Computed values

LAK on r2SCAN geometries predicts that an H atom (neighbours Zn at 1.59 Å (which has 3 O), Zn at 2.02 Å (4 O); nearest O at 2.65 and 2.66 Å) at interstitial H (charge -1; as H on metal; nearest metals Zn at 1.6 Å, Zn at 2.0 Å, In at 2.7 Å, Ga at 2.8 Å and Zn at 3.1 Å) in melt-quenched amorphous InGaZnO<sub>4</sub> (quench rate 270 K/ps) (remark: such values missed their lab check, which had only other elements; a learned potential made the glass; usually not the lowest form at this charge; includes a lasting rearrangement of the glass) has a quadrupole coupling C_Q of ²H of 0.057 MHz and a field-gradient asymmetry η of 0.26.